Calculated properties

surface decomposition of CH₃C(CH₃)NH* to CH₃C(CH₃)N* + H* on the Al termination of Al₃Ta(110); optB88-vdW//rev-vdW-DF2 (remark: the same calculation in rev-vdW-DF2 missed its lab check; a structure isn't fully relaxed; the program warned about an electronic state); forward activation barrier from the adsorbed reactant 1.14 eV; apparent activation energy relative to the gas-phase reactant -0.16 eV
reaction NH3* → NH2* + H* on Ru(0001) precovered with 1.3 chd per nm², 1.59 nm² cell, chd: 1,3-cyclohexadiene; rev-vdW-DF2 (remark: this method missed its lab check on clean surfaces' barriers; the search may have missed a lower arrangement of the layer); forward activation barrier from the adsorbed reactant 1.18 eV; activation barrier for the back reaction starting from separately adsorbed products 1.39 eV
the reaction Si(CH3)2(OC(CH3)(CHC(CH3)(O)))* → acac* + Si(CH3)2* on Ir(111), acac: acetylacetonate; optB88-vdW//rev-vdW-DF2 (remark: the same calculation in rev-vdW-DF2 missed its lab check); forward activation barrier from the adsorbed reactant 0.79 eV
dissociation of adsorbed CH₃CH(CH₃)OH into adsorbed CH₃C(CH₃)OH and H on Mo(110); r2SCAN+rVV10//rev-vdW-DF2 (remark: the same calculation in rev-vdW-DF2 missed its lab check); forward activation barrier from the adsorbed reactant 0.92 eV; apparent activation energy relative to the gas-phase reactant -0.27 eV
surface reaction CHCHNH_ads → CHCHN_ads + H_ads on NiAl(110), Al/Ni termination; RPBE//rev-vdW-DF2; forward activation barrier from the adsorbed reactant 1.60 eV
Cl loss from TiCl₄* to give TiCl₃* and Cl* on the Si-terminated (111) facet of C54-type TiSi₂ already carrying 8.8 Si adatoms per nm², A = 1.36 nm²; RPBE//rev-vdW-DF2 (remark: the reactant is unbound in this method, so this means little); forward activation barrier from the adsorbed reactant 0.60 eV
surface reaction SiH₂I₂_ad → SiHI₂_ad + H_ad on Si-terminated MoSi₂(112) (tetragonal phase) in the presence of 12.1 coadsorbed O per nm², A = 1.24 nm²; rev-vdW-DF2 (remark: this method missed its lab check on clean surfaces' barriers; the surface itself rearranges; the layer has a lower arrangement that the search missed; may include a further rebuilding of the surface); forward activation barrier from the adsorbed reactant 1.07 eV; activation barrier for the back reaction starting from separately adsorbed products 1.47 eV
dissociation of adsorbed CH₃CH₂CH₂ into adsorbed CH₃CHCH₂ and H on Ni(111); optB88-vdW//rev-vdW-DF2 (remark: the same calculation in rev-vdW-DF2 missed its lab check); forward activation barrier from the adsorbed reactant 0.22 eV
the reaction MoI* → Mo* + I* on Mo/N-terminated β-Mo2N(001); RPBE//rev-vdW-DF2; forward activation barrier from the adsorbed reactant 0.10 eV
dissociation of adsorbed CH₃CHCH₂ into adsorbed CH₃CHCH and H on Rh(111); optB88-vdW//rev-vdW-DF2 (remark: the same calculation in rev-vdW-DF2 missed its lab check); forward activation barrier from the adsorbed reactant 0.57 eV; apparent activation energy relative to the gas-phase reactant -0.69 eV
dissociation of surface-bound cyclo[CH₂CH₂CH₂CH₂CH] into cyclo[CH₂CH₂CH₂CHCH]* and H* on NbSi₂(101̄2) terminated by Si; r2SCAN+rVV10//rev-vdW-DF2 (remark: the same calculation in rev-vdW-DF2 missed its lab check); forward activation barrier from the adsorbed reactant 1.15 eV
dissociation of SiH₂OCH(CH₂N(CH₃)₂)(CH₃)* into dmap* and SiH₂* on the Ni-terminated δ-Ni₂Si(100) surface (axes b < a < c), dmap: 1-dimethylamino-2-propoxide; r2SCAN+rVV10//rev-vdW-DF2 (remark: the same calculation in rev-vdW-DF2 missed its lab check; a much lower path may exist); forward activation barrier from the adsorbed reactant 1.15 eV
the reaction Ti(CH3)2Cp2* → Ti(CH2)(CH3)Cp2* + H* on Al-terminated Al3Ti(110); rev-vdW-DF2 (remark: this method missed its lab check; it probably has a faster way to split); forward activation barrier from the adsorbed reactant 1.14 eV; apparent activation energy relative to the gas-phase reactant 0.49 eV
the reaction Al(CH3CH(CH2)CH3)2(N(CH3)2)* → Al(CH3CH(CH2)CH3)2* + N(CH3)2* on Al-terminated γ-TiAl(110); r2SCAN+rVV10//rev-vdW-DF2 (remark: the same calculation in rev-vdW-DF2 missed its lab check; the slab's lower magnetic state isn't used); forward activation barrier from the adsorbed reactant 0.64 eV; apparent activation energy relative to the gas-phase reactant -1.35 eV